Calculated properties

HSE06+D3(BJ) run on BiGaSnTe (R3m, #160), free-standing 2D crystal, N = 2 layers finished: theoretical smallest direct gap = 0.304 eV
rev-vdW-DF2 run on B2 InPd, Ti_{In}, with 25% titanium finished: density of states within about 0.4 eV of the Fermi level = 0.873 states/eV per atom, net spin moment of the cell = 0.001 μB, largest spin moment on one atom = 0.001 μB
r²SCAN run on CaMg4La5 (P4/mmm), (110) surface, 5.6 Å film finished: surface energy = 0.73 J/m²
DD-r2SCANH run on In5Ga3N8 (Pm), neutral Ga-on-In antisite (site 3 of 5), 32-atom cell finished: theoretical widest gap near the Fermi level = 1.481 eV, theoretical gap between filled and empty levels = 1.481 eV
HSE run on CaGa3Zn (I-4m2, #119), (100)-oriented surface, 8.3 Å slab (remark: doubtful: it includes the strain energy of another functional's geometry) finished: surface energy = 0.91 J/m²
r²SCAN run on As2GeHf6 (P-62m, #189), (10-10)-oriented surface, 18.7 Å slab finished: density of states within about 0.2 eV of the Fermi level = 0.540 states/eV per atom
GGA-PBEsol run on CuS8Sc5 (F-43m, #216), neutral Cu_{S} (next to 1 Cu and 3 Sc), 28-atom cell, μi = μi(pure element) finished: defect formation energy = 4.29 eV
HISS run on AsGe2Pd6 (P31m, #157), Si_{Ge}, substitution level 1/12 finished: density of states within about 0.4 eV of the Fermi level = 0.185 states/eV per atom
HSE06+D3 run on AsS2Sb2 (C2/m, #12), free-standing 2D crystal, N = 3 layers finished: theoretical band gap = 1.08 eV
SOGGA run on Ga2NiRhSr (I-4m2, #119), Cu_{Rh}, substitution level 1/5 finished: density of states within about 0.4 eV of the Fermi level = 0.513 states/eV per atom
r²SCAN run on CaPPt (Pmc21, #26), (110)-oriented surface, 7.7 Å slab finished: surface energy = 1.35 J/m²
r²SCAN run on GaAl4N5 (I4/m), (110) surface, 9.1 Å film finished: ionization potential = 5.04 eV
SevenNet-0 (machine-learned potential) run on BCo6Sn2 (Fm-3m, #225), (111)-oriented surface, 8.6 Å slab finished: surface energy = 1.42 J/m²
r2SCAN+SOC run on AlInS2 (I4/mcm, #140), neutral Al_{i}, 32-atom cell, μi = μi(pure element) (remark: doubtful: it includes the strain energy of another functional's geometry) finished: defect formation energy = 2.64 eV
HSE run on MgCd2HgTe4 (I-42m), Ga substituting for Hg, 1 in 4 (remark: doubtful: it includes the strain energy of another functional's geometry) finished: substitution energy = 0.62 eV
GGA-PBEsol run on Mg8N4HF3 (R-3m) finished: median energy of the optical transitions = 7.011 eV
GGA-PBEsol run on B2Mo3 (P4/mbm, #127), Pd_{Mo} (6-fold site), substitution level 1/18 finished: density of states within about 0.4 eV of the Fermi level = 0.499 states/eV per atom
r²SCAN run on CoMo2Ni2Si4 (P-3m1, #164), (10-10)-oriented surface, 6.5 Å slab finished: mean distance to the nearest neighbour = 2.318 Å, distance between the film's outermost nuclei = 5.589 Å, shortest distance between two atoms = 2.230 Å
r2SCAN+D3(BJ)-ATM run on Ge2HfO9Sr3 (P-3m1, #164), Ga_{Ge}, substitution level 1/6 (remark: doubtful) finished: net spin moment of the cell = 1 μB
r²SCAN run on CaCu6O8 (Fm-3m, #225), neutral V_{Cu}, supercell of 30 atoms finished: mean outward shift of the defect site's first shell of neighbours = 0.295 Å, largest shift of a host atom = 0.295 Å
r2SCAN+SOC run on NaCl-type InSe, (001)-oriented surface, 14.5 Å slab finished: density of states within about 0.2 eV of the Fermi level = 0.417 states/eV per atom
GGA-PBEsol run on PtCo2Ir2Al5 (Cm) (remark: doubtful: the cells may differ in a second way, such as a distortion that only some of them made, so their differences needn't come from the stated change) finished: density of states within about 0.4 eV of the Fermi level = 0.347 states/eV per atom
r²SCAN run on Al6As3GaP4 (R3m, #160), neutral V_{Al} (site 3 of 6), 42-atom cell, μi = μi(pure element) finished: defect formation energy = 5.40 eV
r²SCAN run on θ-Al2O3 (C2/m), (100) surface, 22.9 Å film finished: theoretical smallest direct gap = 5.497 eV [experiment: bulk Al2O3 (α, R-3c): band gap = 8.8 eV (300 K)]